Relaxed structures from a DFT study of an N vacancy near the interface of Si3N4 on GaN(1-100)

They can include metastable forms and reference structures, such as a clean host or a free molecule. Learned potentials proposed many of the starting structures, and made any amorphous part.

A periodic cell (Ga80H18N149Si50, charge +2, net moment 1 μB), relaxed in r2SCAN:
297
Lattice="12.7344 0 0 0 10.3688 0 -0.7444 -0.0573 24.4299" pbc="T T T"
Ga 4.636 2.406 0.465
Ga 10.907 2.495 0.528
N 4.558 4.457 0.525
Ga 7.723 2.588 0.575
N 1.383 9.614 0.615
N 10.802 9.769 0.617
Ga 1.437 2.537 0.663
N 1.273 4.582 0.699
N 7.672 4.616 0.705
N 10.81 4.495 0.758
Ga 1.255 7.697 0.913
Ga 4.529 7.733 0.935
Ga 10.81 7.779 0.907
N 4.698 9.675 0.876
Ga 7.688 7.736 0.977
N 7.737 9.672 0.98
N 12.501 1.941 1.534
N 9.317 1.972 1.546
Ga 12.502 10.356 1.504
N 3.057 1.928 1.605
N 6.193 1.98 1.612
Ga 2.933 5.132 1.583
Ga 9.332 0.03 1.727
Ga 6.083 5.133 1.707
Ga 12.431 5.17 1.706
N 2.89 7.082 1.747
Ga 2.993 10.336 1.65
Ga 6.183 0.042 1.814
Ga 9.264 5.169 1.755
N 6.086 7.066 1.841
N 12.381 7.131 1.833
N 9.27 7.107 1.866
Ga 12.499 2.553 3.433
N 2.956 4.513 3.441
N 12.5 9.733 3.404
Ga 2.999 2.56 3.454
Ga 6.148 2.571 3.486
Ga 9.324 2.57 3.463
N 6.113 4.509 3.52
N 9.29 4.509 3.549
N 12.475 4.504 3.512
N 2.953 9.697 3.477
N 9.341 9.726 3.54
Ga 2.919 7.735 3.57
Ga 6.11 7.751 3.63
Ga 9.298 7.765 3.648
Ga 12.458 7.774 3.614
N 6.147 9.71 3.599
N 1.373 1.935 4.362
N 4.563 1.927 4.421
N 7.744 1.935 4.413
N 10.92 1.935 4.392
Ga 1.356 5.145 4.406
Ga 4.516 5.154 4.438
Ga 1.351 10.351 4.377
Ga 10.945 10.355 4.421
Ga 7.702 5.159 4.471
Ga 10.897 5.153 4.467
N 1.33 7.102 4.473
N 4.503 7.106 4.494
N 7.7 7.107 4.524
N 10.887 7.106 4.528
Ga 4.529 10.345 4.45
Ga 7.749 10.356 4.472
Ga 1.373 2.559 6.233
N 1.361 9.701 6.223
Ga 4.558 2.567 6.269
Ga 7.74 2.564 6.274
Ga 10.926 2.556 6.261
N 1.371 4.511 6.252
N 4.542 4.517 6.274
N 7.715 4.511 6.294
N 10.904 4.504 6.296
Ga 1.351 7.742 6.298
Ga 4.527 7.749 6.319
Ga 7.712 7.748 6.34
Ga 10.898 7.741 6.341
N 4.533 9.703 6.275
N 7.746 9.701 6.284
N 10.943 9.699 6.258
N -0.208 1.916 7.187
N 2.959 1.929 7.185
N 6.147 1.934 7.21
N 9.337 1.919 7.195
Ga 9.306 5.138 7.223
Ga 12.513 5.135 7.193
Ga 2.954 5.151 7.203
Ga 6.128 5.154 7.22
N 2.936 7.104 7.219
N 6.117 7.108 7.24
N 9.299 7.09 7.242
N 12.5 7.09 7.218
Ga -0.203 10.332 7.185
Ga 2.937 10.344 7.173
Ga 6.14 10.349 7.163
Ga 9.348 10.336 7.169
Ga -0.192 2.533 9.044
Ga 9.344 2.545 9.047
Ga 2.978 2.578 9.028
N -0.21 4.483 9.032
Ga -0.243 7.722 9.038
Ga 2.945 7.749 9.038
N -0.182 9.677 9.026
N 2.957 9.704 9.008
N 6.152 9.714 8.979
N 9.348 9.672 8.982
Ga 6.16 2.582 9.062
N 2.982 4.525 9.051
N 6.143 4.524 9.059
N 9.294 4.492 9.065
Ga 9.286 7.719 9.067
Ga 6.126 7.759 9.065
Ga 4.562 0.023 9.862
Ga 10.912 5.089 9.941
N 10.888 7.042 9.938
N 1.347 7.088 9.948
Ga 7.76 10.34 9.86
Ga 10.937 10.287 9.901
N 1.417 1.905 9.991
N 7.76 1.931 10.001
N 10.947 1.871 9.971
N 4.553 1.98 10.007
Ga 1.378 5.128 9.957
Ga 7.708 5.139 10.03
Ga 4.574 5.163 10.006
N 4.53 7.115 9.975
N 7.693 7.09 10.03
Ga 1.399 10.322 9.986
N 7.771 9.662 11.64
N 4.622 9.762 11.64
Ga 10.837 7.644 11.747
Ga 1.303 7.734 11.744
N 10.952 9.585 11.695
Ga 1.469 2.528 11.826
Ga 10.99 2.459 11.818
N 10.912 4.401 11.754
N 1.414 4.474 11.787
Ga 4.485 7.804 11.765
Ga 7.799 2.584 11.853
Ga 4.57 2.66 11.861
N 7.664 4.534 11.902
N 4.616 4.608 11.88
Ga 7.646 7.732 11.865
N 1.445 9.688 11.855
Ga 6.23 0.038 12.51
N -0.311 6.979 12.646
Ga 9.366 10.16 12.587
N -0.085 1.861 12.75
N 6.178 1.95 12.657
Ga -0.224 4.972 12.707
N 2.86 7.104 12.711
Ga -0.21 10.263 12.734
N 9.391 1.728 12.799
Ga 9.339 4.932 12.774
Ga 2.953 5.162 12.765
N 9.276 6.925 12.778
Ga 3.149 10.323 12.764
N 6.008 7.344 12.928
N 3.049 1.915 12.973
Ga 6.128 5.267 13.031
H 6.167 2.141 13.661
H 12.006 9.912 14.129
Si 2.691 7.982 14.236
N 3.889 9.154 14.16
N 8.911 9.18 14.21
Si -0.299 7.506 14.285
Si 5.481 8.481 14.333
N 6.461 9.884 14.327
N 9.313 3.878 14.374
N -0.273 4.056 14.35
N 3.188 4.335 14.416
Si 9.257 7.48 14.44
Si 9.608 2.192 14.512
Si -0.077 2.39 14.457
Si 2.937 2.646 14.638
N 1.085 8.472 14.629
N 10.859 7.754 14.948
N 6.046 4.972 14.988
N 11.192 1.786 15.129
Si 7.882 10.073 15.262
N 1.43 2.134 15.386
N 0.18 6.356 15.429
Si 4.5 4.4 15.519
N 8.44 6.314 15.509
H 11.211 0.878 15.579
N 8.616 1.226 15.656
N 2.869 7.102 15.682
N 4.306 2.631 15.801
Si -0.351 4.838 15.842
N 5.597 7.549 15.761
Si 9.203 4.664 15.866
Si 6.769 6.266 16.044
H 10.915 7.775 15.965
Si 1.27 7.435 16.092
H 7.344 3.506 16.436
N 10.791 4.842 16.518
N 7.699 9.077 16.603
Si 4.195 7.091 16.686
H 6.751 8.719 16.693
N 2.269 0.093 16.881
N 8.258 3.564 16.886
H 1.67 4.834 16.998
N 4.289 5.348 16.984
Si 1.663 1.741 17.123
N 0.72 4.518 17.176
Si 8.67 1.905 17.336
Si 4.465 2.222 17.468
N 0.821 8.004 17.579
H 9.923 9.768 17.626
Si 1.071 9.708 17.834
N 6.637 6.227 17.909
N 12.076 9.946 17.89
N 4.822 0.579 18.015
Si 8.552 9.469 18.012
N 2.893 2.504 18.144
Si 10.884 5.343 18.123
N 3.858 8.087 18.067
Si 3.458 9.833 18.092
N 0.282 2.011 18.235
N 10.148 2.13 18.255
N 5.666 3.269 18.251
Si 5.39 5.066 18.255
N 10.909 7.04 18.293
N 7.77 0.683 18.367
Si 12.097 8.211 18.46
Si 11.552 1.054 18.647
Si 0.465 3.722 18.674
H 2.34 6.195 18.845
Si 6.218 0.245 19.043
N 9.399 5.089 19.045
N 8.48 8.053 18.985
N 11.688 4.263 19.197
N 2.11 9.848 19.228
Si 6.879 7.481 19.279
Si 9.571 6.825 19.416
Si 3.414 7.008 19.404
N 6.055 8.973 19.401
Si 10.138 3.474 19.469
N 4.754 5.834 19.703
Si 5.867 2.721 19.91
Si 2.818 2.877 19.867
N 1.638 4.169 19.902
H 7.746 4.241 20.027
N -0.15 8.391 20.068
H 5.343 8.898 20.124
N 11.059 0.489 20.289
N 5.974 1.117 20.538
N 4.398 3.26 20.517
Si 1.487 8.943 20.514
N 7.238 3.538 20.568
N 2.82 7.829 20.815
N 2.179 1.828 21.035
H -0.55 3.433 20.959
N 10.011 6.909 21.025
N 6.874 7.199 21.006
Si 4.71 4.817 21.105
Si 11.867 9.548 21.139
H 6.95 6.242 21.311
H 10.728 6.216 21.258
H 2.843 1.182 21.442
Si 10.641 1.827 21.375
N -0.581 2.566 21.48
Si 1.73 4.976 21.462
N 0.687 9.816 21.788
N 3.325 5.176 21.91
Si 7.788 3.197 22.141
Si 0.982 2.319 22.156
Si 5.777 0.947 22.311
N 1.143 6.393 22.345
Si 9.771 7.874 22.377
Si 6.906 8.264 22.433
H 11.548 3.898 22.49
Si 2.6 7.446 22.51
N 10.937 9.142 22.493
N 5.611 4.836 22.635
N 8.47 9.06 22.6
N 1.195 3.922 22.667
N 5.676 9.55 22.681
N 8.449 4.571 22.874
N 11.437 4.849 22.856
N 10.008 1.454 23.015
N 6.978 2.031 23.036
N 2.629 9.145 23.136
N 4.337 1.22 23.305
Si 9.765 10.116 23.294
Si 0.319 5.206 23.434
Si 4.079 5.276 23.44
Si 1.17 10.077 23.386
Si 6.974 5.361 23.546
N 0.987 1.388 23.565
Si 9.959 5.185 23.597
Si 4.121 9.885 23.56
N 9.875 6.85 23.713
N 3.756 6.914 23.667
N 6.886 7.042 23.655
H 0.003 6.798 24.091
H 6.93 9.873 24.426

A periodic cell (Ga80H18N149Si50, charge +3), relaxed in r2SCAN:
297
Lattice="12.7344 0 0 0 10.3688 0 -0.7444 -0.0573 24.4299" pbc="T T T"
Ga 4.638 2.401 0.476
Ga 10.906 2.5 0.544
N 4.556 4.453 0.53
Ga 7.722 2.587 0.585
N 1.38 9.611 0.609
N 10.8 9.772 0.614
Ga 1.435 2.533 0.676
N 1.275 4.578 0.69
N 7.67 4.616 0.705
N 10.812 4.498 0.756
Ga 1.252 7.698 0.92
Ga 4.534 7.729 0.931
Ga 10.807 7.781 0.911
N 4.699 9.672 0.873
Ga 7.688 7.737 0.982
N 7.738 9.672 0.979
N 12.502 1.94 1.535
N 9.317 1.972 1.548
Ga 12.498 10.354 1.51
N 3.057 1.925 1.608
N 6.192 1.976 1.614
Ga 2.932 5.13 1.59
Ga 9.331 0.029 1.732
Ga 6.085 5.132 1.716
Ga 12.431 5.168 1.71
N 2.89 7.08 1.737
Ga 2.995 10.334 1.657
Ga 6.184 0.038 1.819
Ga 9.263 5.169 1.761
N 6.084 7.064 1.839
N 12.382 7.13 1.829
N 9.269 7.107 1.867
Ga 12.499 2.551 3.441
N 2.955 4.511 3.44
N 12.5 9.73 3.402
Ga 3 2.558 3.461
Ga 6.149 2.568 3.492
Ga 9.324 2.568 3.471
N 6.113 4.505 3.522
N 9.291 4.507 3.549
N 12.476 4.502 3.51
N 2.954 9.693 3.477
N 9.341 9.724 3.541
Ga 2.92 7.732 3.57
Ga 6.11 7.748 3.633
Ga 12.458 7.773 3.616
N 6.148 9.707 3.6
Ga 9.297 7.763 3.651
N 1.374 1.932 4.363
N 4.563 1.923 4.423
N 7.744 1.932 4.414
N 10.92 1.932 4.393
Ga 1.356 5.143 4.41
Ga 4.517 5.151 4.441
Ga 1.351 10.348 4.38
Ga 10.945 10.353 4.424
Ga 7.703 5.156 4.475
Ga 10.898 5.151 4.47
N 1.332 7.1 4.47
N 4.503 7.102 4.492
N 7.7 7.104 4.524
N 10.887 7.104 4.527
Ga 4.53 10.342 4.454
Ga 7.749 10.353 4.476
Ga 1.374 2.556 6.236
N 1.362 9.698 6.223
Ga 4.559 2.564 6.273
Ga 7.74 2.561 6.277
Ga 10.926 2.553 6.264
N 1.372 4.508 6.252
N 4.543 4.514 6.275
N 7.716 4.507 6.296
N 10.904 4.502 6.296
Ga 1.352 7.739 6.297
Ga 4.528 7.746 6.32
Ga 7.713 7.745 6.342
Ga 10.898 7.739 6.342
N 4.535 9.699 6.276
N 7.746 9.698 6.286
N 10.944 9.696 6.259
N -0.207 1.913 7.187
N 2.96 1.926 7.185
N 6.148 1.93 7.212
N 9.338 1.917 7.196
Ga 2.956 5.148 7.203
Ga 9.306 5.136 7.224
Ga 12.513 5.133 7.193
Ga 6.129 5.151 7.221
N 2.937 7.101 7.217
N 6.118 7.105 7.241
N 9.299 7.088 7.242
N 12.501 7.087 7.216
Ga -0.203 10.329 7.185
Ga 2.938 10.341 7.174
Ga 6.141 10.346 7.166
Ga 9.348 10.333 7.17
Ga -0.191 2.531 9.042
Ga 9.344 2.543 9.047
Ga 2.98 2.575 9.027
N -0.209 4.481 9.032
Ga -0.242 7.72 9.035
Ga 2.948 7.747 9.035
N -0.182 9.675 9.028
N 2.959 9.702 9.009
N 6.153 9.712 8.983
N 9.348 9.67 8.985
Ga 6.161 2.579 9.063
N 2.984 4.522 9.051
N 6.145 4.521 9.061
N 9.294 4.49 9.066
Ga 9.286 7.717 9.066
Ga 6.128 7.757 9.065
Ga 4.563 0.021 9.863
Ga 10.913 5.088 9.938
N 10.889 7.041 9.937
N 1.349 7.085 9.945
Ga 7.762 10.338 9.863
Ga 10.937 10.286 9.9
N 1.418 1.904 9.99
N 7.761 1.929 10.004
N 10.948 1.87 9.971
N 4.554 1.977 10.008
Ga 1.38 5.127 9.953
Ga 7.71 5.137 10.029
Ga 4.576 5.161 10.004
N 4.531 7.113 9.976
N 7.695 7.089 10.035
Ga 1.4 10.321 9.982
N 7.772 9.663 11.647
N 4.622 9.759 11.645
Ga 10.838 7.647 11.742
Ga 1.309 7.736 11.734
N 10.952 9.586 11.698
Ga 1.471 2.528 11.821
Ga 10.989 2.459 11.813
N 10.913 4.402 11.755
N 1.417 4.475 11.786
Ga 4.489 7.802 11.762
Ga 7.799 2.583 11.852
Ga 4.573 2.66 11.857
N 7.666 4.534 11.905
N 4.619 4.608 11.882
Ga 7.649 7.733 11.867
N 1.446 9.688 11.855
Ga 6.229 0.04 12.511
N -0.307 6.981 12.642
Ga 9.368 10.157 12.596
N -0.083 1.864 12.748
N 6.179 1.95 12.659
Ga -0.222 4.973 12.696
N 2.86 7.104 12.713
Ga -0.21 10.268 12.725
N 9.393 1.728 12.802
Ga 9.341 4.933 12.771
Ga 2.956 5.161 12.761
N 9.286 6.925 12.787
Ga 3.147 10.323 12.762
N 6.009 7.345 12.934
N 3.051 1.915 12.972
Ga 6.132 5.264 13.028
H 6.166 2.143 13.662
H 12.02 9.918 14.128
Si 2.691 7.978 14.235
N 3.887 9.152 14.168
N 8.912 9.179 14.219
N -0.264 4.063 14.347
Si -0.293 7.525 14.267
Si 5.479 8.476 14.331
N 6.45 9.887 14.334
N 9.317 3.882 14.377
N 3.191 4.336 14.416
Si 9.258 7.49 14.442
Si 9.613 2.195 14.508
Si -0.073 2.392 14.451
Si 2.942 2.646 14.629
N 1.088 8.475 14.636
N 10.87 7.788 14.944
N 6.051 4.971 14.993
N 11.196 1.795 15.131
Si 7.881 10.07 15.254
N 1.433 2.135 15.381
N 0.152 6.369 15.428
Si 4.503 4.398 15.517
N 8.444 6.322 15.518
H 11.216 0.879 15.565
N 8.618 1.226 15.658
N 2.857 7.089 15.684
N 4.311 2.629 15.796
Si -0.36 4.839 15.837
N 5.592 7.547 15.765
Si 9.202 4.671 15.863
H 10.925 7.971 15.943
Si 6.767 6.265 16.043
Si 1.261 7.439 16.094
H 7.339 3.506 16.436
N 10.789 4.84 16.521
N 7.685 9.088 16.608
Si 4.19 7.082 16.684
H 6.742 8.715 16.688
N 2.268 0.089 16.879
N 8.255 3.561 16.884
H 1.671 4.831 16.982
N 4.286 5.343 16.988
Si 1.664 1.738 17.108
N 0.718 4.529 17.167
Si 8.67 1.9 17.334
Si 4.469 2.22 17.459
N 0.819 8 17.585
H 9.92 9.762 17.624
Si 1.071 9.705 17.833
N 6.633 6.226 17.915
N 12.075 9.943 17.893
N 4.823 0.578 18.012
Si 8.549 9.466 18.012
N 2.893 2.501 18.133
Si 10.883 5.345 18.123
N 3.857 8.084 18.066
Si 3.461 9.832 18.087
N 0.283 2.012 18.225
N 10.145 2.126 18.258
N 5.669 3.268 18.251
Si 5.387 5.066 18.258
N 10.908 7.039 18.304
N 7.771 0.682 18.368
Si 12.096 8.207 18.468
Si 11.554 1.056 18.64
Si 0.461 3.723 18.656
H 2.334 6.199 18.849
Si 6.216 0.242 19.041
N 9.397 5.085 19.044
N 8.476 8.051 18.986
N 11.689 4.261 19.195
N 2.113 9.847 19.227
Si 6.876 7.478 19.278
Si 9.567 6.823 19.421
Si 3.416 7.009 19.404
N 6.047 8.97 19.394
Si 10.137 3.473 19.47
N 4.745 5.83 19.713
Si 2.822 2.877 19.847
Si 5.878 2.714 19.906
N 1.639 4.169 19.885
H 7.742 4.25 20.04
N -0.147 8.39 20.077
H 5.358 8.9 20.14
N 11.071 0.499 20.29
N 5.978 1.112 20.537
N 4.399 3.254 20.501
Si 1.49 8.948 20.516
N 7.242 3.533 20.57
N 2.819 7.824 20.818
H -0.523 3.407 20.92
N 2.206 1.834 21.041
N 10.007 6.906 21.028
N 6.873 7.203 21.006
Si 4.706 4.804 21.108
Si 11.87 9.55 21.144
H 6.871 6.246 21.318
H 10.721 6.211 21.264
Si 10.635 1.831 21.377
Si 1.717 4.979 21.441
H 2.905 1.247 21.485
N -0.561 2.547 21.456
N 0.691 9.829 21.788
N 3.308 5.103 21.928
Si 0.992 2.303 22.153
Si 7.775 3.202 22.151
Si 5.779 0.946 22.314
N 1.166 6.389 22.351
Si 9.766 7.875 22.377
Si 6.907 8.268 22.435
H 11.536 3.921 22.465
Si 2.604 7.47 22.518
N 10.936 9.142 22.49
N 1.141 3.927 22.63
N 5.608 4.838 22.633
N 8.47 9.064 22.595
N 5.675 9.551 22.68
N 11.425 4.862 22.841
N 8.444 4.574 22.874
N 10.012 1.458 23.008
N 6.975 2.029 23.041
N 2.631 9.152 23.134
N 4.333 1.224 23.299
Si 9.765 10.119 23.295
Si 0.301 5.221 23.444
Si 4.076 5.263 23.449
Si 1.171 10.082 23.393
N 1 1.395 23.569
Si 9.949 5.188 23.599
Si 6.972 5.363 23.55
Si 4.125 9.891 23.563
N 3.755 6.905 23.654
N 9.87 6.854 23.715
N 6.881 7.044 23.654
H -0.021 6.777 24.095
H 6.932 9.875 24.426

A periodic cell (Ga80H18N149Si50, net moment 1 μB), relaxed in r2SCAN:
297
Lattice="12.7344 0 0 0 10.3688 0 -0.7444 -0.0573 24.4299" pbc="T T T"
Ga 4.61 2.392 0.469
N 4.535 4.455 0.537
N 10.715 9.889 0.459
Ga 7.685 2.577 0.639
N 1.323 9.636 0.614
Ga 1.39 2.546 0.667
Ga 10.888 2.635 0.706
N 1.245 4.606 0.699
N 7.653 4.598 0.738
Ga 10.764 7.844 0.831
N 10.796 4.64 0.868
Ga 1.223 7.724 0.903
Ga 4.49 7.72 0.931
Ga 7.653 7.728 0.926
N 4.639 9.659 0.886
N 7.694 9.675 0.964
Ga 12.424 0.046 1.454
N 3.02 1.94 1.604
N 12.518 1.982 1.641
Ga 2.909 5.141 1.579
Ga 2.941 10.349 1.644
Ga 9.299 0.074 1.688
N 6.136 1.972 1.651
N 9.261 2.015 1.669
Ga 6.066 5.136 1.706
Ga 12.417 5.25 1.735
Ga 6.139 0.036 1.806
Ga 9.222 5.228 1.792
N 2.852 7.092 1.752
N 6.059 7.071 1.832
N 9.241 7.169 1.845
N 12.339 7.21 1.816
N 2.937 4.532 3.445
N 12.461 9.776 3.389
Ga 2.976 2.577 3.455
Ga 6.12 2.584 3.504
Ga 9.288 2.607 3.525
Ga 12.499 2.594 3.49
N 6.095 4.526 3.531
N 12.467 4.551 3.538
N 2.923 9.719 3.478
N 9.322 9.764 3.521
N 9.268 4.553 3.587
Ga 2.896 7.757 3.567
Ga 6.093 7.767 3.618
Ga 9.277 7.808 3.63
Ga 12.428 7.825 3.603
N 6.124 9.724 3.6
Ga 1.32 0.011 4.371
Ga 4.505 -0.005 4.447
Ga 10.919 0.027 4.416
N 4.535 1.945 4.436
N 1.372 1.961 4.403
N 10.904 1.976 4.431
Ga 1.346 5.178 4.42
Ga 4.5 5.173 4.439
Ga 7.73 0.012 4.464
N 7.705 1.959 4.456
Ga 7.679 5.187 4.489
Ga 10.882 5.192 4.482
N 1.304 7.136 4.471
N 4.484 7.126 4.492
N 7.683 7.137 4.521
N 10.864 7.145 4.525
N 1.351 9.725 6.221
Ga 1.374 2.583 6.257
Ga 4.547 2.587 6.28
Ga 7.723 2.589 6.301
Ga 10.919 2.585 6.287
N 1.37 4.537 6.265
N 4.536 4.539 6.28
N 7.705 4.537 6.313
N 10.899 4.535 6.312
Ga 1.341 7.768 6.298
Ga 4.521 7.77 6.318
Ga 7.704 7.773 6.34
Ga 10.887 7.771 6.341
N 4.524 9.724 6.273
N 7.738 9.725 6.28
N 10.932 9.728 6.257
Ga -0.212 -0.014 7.187
Ga 2.93 -0.006 7.176
Ga 6.133 0.001 7.165
Ga 9.338 -0.009 7.173
N -0.21 1.939 7.202
N 2.957 1.948 7.203
N 9.327 1.944 7.21
N 6.132 1.954 7.226
Ga 2.953 5.174 7.214
Ga 6.12 5.178 7.234
Ga 9.3 5.165 7.237
Ga 12.511 5.16 7.204
N 2.93 7.127 7.218
N 6.11 7.131 7.242
N 9.29 7.117 7.245
N 12.492 7.114 7.216
Ga 2.988 2.592 9.043
N -0.199 4.498 9.038
Ga -0.239 7.737 9.042
Ga 2.955 7.765 9.043
N -0.177 9.693 9.022
N 2.965 9.72 9.007
N 6.156 9.733 8.975
N 9.346 9.692 8.982
Ga -0.184 2.547 9.058
Ga 6.163 2.601 9.077
Ga 9.347 2.564 9.062
N 2.994 4.541 9.057
N 6.149 4.544 9.069
N 9.299 4.512 9.073
Ga 9.287 7.739 9.078
Ga 6.135 7.779 9.075
Ga 4.572 0.036 9.872
Ga 7.76 -0.011 9.875
Ga 10.922 5.103 9.949
N 1.357 7.097 9.94
N 10.895 7.054 9.934
Ga 10.94 10.298 9.903
N 1.427 1.913 9.994
N 10.955 1.883 9.969
N 4.56 1.994 10.016
N 7.764 1.951 10.004
Ga 1.391 5.139 9.967
Ga 4.584 5.182 10.022
Ga 7.716 5.162 10.047
N 4.538 7.133 9.98
N 7.698 7.113 10.039
Ga 1.406 10.328 9.991
N 7.778 9.683 11.641
N 4.642 9.773 11.641
Ga 1.328 7.729 11.746
N 10.965 9.586 11.679
Ga 1.494 2.52 11.836
Ga 11.006 2.456 11.824
N 10.935 4.401 11.75
N 1.442 4.466 11.788
Ga 10.856 7.646 11.756
Ga 4.515 7.817 11.783
N 1.465 9.683 11.848
Ga 7.823 2.597 11.864
Ga 4.597 2.67 11.873
N 7.686 4.55 11.908
N 4.639 4.617 11.887
Ga 7.675 7.76 11.897
Ga 6.247 0.045 12.552
N -0.274 6.968 12.625
Ga 9.382 10.145 12.616
N -0.058 1.825 12.734
N 6.202 1.967 12.658
Ga -0.201 4.961 12.703
N 2.885 7.089 12.702
Ga -0.203 10.23 12.727
N 9.412 1.734 12.777
Ga 9.366 4.962 12.779
Ga 2.978 5.155 12.779
N 9.299 6.944 12.769
Ga 3.168 10.321 12.768
N 6.03 7.361 12.94
N 3.082 1.915 12.975
Ga 6.155 5.296 13.045
H 6.193 2.145 13.665
N 3.888 9.153 14.146
H 12.012 9.829 14.111
Si 2.723 7.966 14.229
N 9.005 9.204 14.212
N -0.236 4.003 14.324
Si -0.255 7.436 14.29
Si -0.046 2.344 14.442
N 9.357 3.882 14.357
N 3.235 4.319 14.426
Si 9.323 7.548 14.448
Si 5.497 8.538 14.368
N 6.405 9.959 14.377
Si 9.622 2.189 14.492
Si 2.987 2.633 14.648
N 1.118 8.44 14.626
N 6.077 4.986 14.996
N 10.928 7.521 14.966
N 11.212 1.743 15.091
Si 7.91 10.043 15.186
N 1.479 2.097 15.371
N 0.339 6.266 15.367
H 11.208 0.811 15.492
Si 4.543 4.397 15.537
N 8.479 6.325 15.508
N 8.597 1.24 15.6
N 2.947 7.101 15.678
N 4.349 2.632 15.838
Si 9.247 4.685 15.841
Si -0.274 4.795 15.81
N 5.632 7.56 15.774
H 10.984 7.256 15.943
Si 6.816 6.288 16.048
Si 1.34 7.386 16.072
H 7.377 3.547 16.395
N 10.861 4.85 16.469
N 7.732 9.07 16.566
Si 4.251 7.08 16.704
H 6.761 8.81 16.708
N 2.368 0.071 16.866
N 8.289 3.579 16.851
H 1.748 4.797 16.954
N 4.333 5.332 17.005
Si 1.741 1.715 17.104
N 0.801 4.483 17.145
Si 8.682 1.901 17.254
Si 4.535 2.217 17.516
N 0.889 7.957 17.558
H 9.963 9.746 17.578
N 12.158 9.925 17.724
Si 1.147 9.668 17.768
N 6.653 6.227 17.931
Si 8.59 9.465 17.967
N 4.878 0.569 18.059
N 10.212 2.128 18.063
Si 10.959 5.357 18.07
N 3.898 8.063 18.097
Si 3.519 9.819 18.113
N 0.344 1.991 18.167
N 2.945 2.473 18.164
N 10.95 7.05 18.236
N 5.732 3.258 18.328
Si 5.425 5.042 18.289
N 7.817 0.676 18.357
Si 11.607 1.04 18.447
Si 12.132 8.224 18.366
Si 0.523 3.695 18.638
H 2.343 6.178 18.832
N 9.464 5.093 18.96
N 8.522 8.055 18.969
Si 6.282 0.237 19.082
N 11.744 4.25 19.122
N 2.13 9.83 19.209
Si 10.176 3.461 19.305
Si 6.928 7.472 19.264
Si 9.614 6.811 19.36
Si 3.418 6.971 19.414
N 6.109 8.96 19.398
N 4.723 5.764 19.727
Si 2.853 2.829 19.89
N 1.671 4.128 19.892
N 11.119 0.478 20.048
Si 5.978 2.683 20.016
N -0.155 8.414 19.99
H 5.366 8.876 20.087
H 7.826 4.166 20.395
Si 1.472 8.934 20.488
N 6.018 1.053 20.606
N 4.442 3.18 20.557
N 7.42 3.296 20.725
N 2.786 7.798 20.817
Si 10.574 1.837 20.982
H -0.628 3.419 21.041
N 10.007 6.891 20.987
N 6.844 7.136 20.974
Si 11.84 9.589 21.017
N 2.162 1.806 21.059
Si 4.68 4.748 21.13
H 6.833 6.173 21.267
H 10.656 6.153 21.271
H 2.832 1.206 21.529
N 12.063 2.499 21.468
Si 1.705 4.924 21.457
N 0.632 9.794 21.765
N 3.291 5.101 21.934
Si 0.902 2.277 22.133
N 9.398 1.485 22.222
Si 8.103 2.753 22.281
N 1.107 6.348 22.331
Si 9.726 7.893 22.313
N 10.777 9.292 22.307
Si 5.756 0.895 22.384
Si 6.819 8.172 22.416
Si 2.544 7.423 22.51
N 8.35 9.003 22.527
H 11.459 3.832 22.59
N 1.113 3.88 22.639
N 5.579 4.798 22.645
N 5.592 9.471 22.704
N 11.389 4.809 22.893
N 8.477 4.385 22.951
Si 9.516 10.228 23.019
N 2.55 9.11 23.149
N 6.922 1.91 23.206
N 4.269 1.173 23.317
Si 0.275 5.172 23.421
Si 4.069 5.262 23.443
Si 1.101 10.065 23.376
Si 6.995 5.227 23.518
N 0.914 1.374 23.564
Si 9.917 5.169 23.634
N 6.883 6.94 23.632
Si 4.052 9.843 23.566
N 3.713 6.897 23.659
N 9.879 6.869 23.651
H 0.008 6.841 24.066
H 6.879 9.891 24.415
